- Zn2SnO4 (space group P4122), B on Sn's site: r²SCAN (remark: this charge state isn't settled) nearest-neighbour B–O distance, charge state +3 1.45 Å, magnitude of the B displacement from its lattice site for defect charge +3 0.77 Å
- zircon-type ZrSiO4, substitutional B impurity at the O site: r²SCAN nearest-neighbour B–O distance, charge state +5 1.47 Å, magnitude of the B displacement from its lattice site for defect charge +5 1.87 Å, nearest-neighbour B–O distance, charge state +2 1.49 Å, magnitude of the B displacement from its lattice site for defect charge +2 1.47 Å, nearest-neighbour B–O distance, charge state +1 1.57 Å, magnitude of the B displacement from its lattice site for defect charge +1 1.29 Å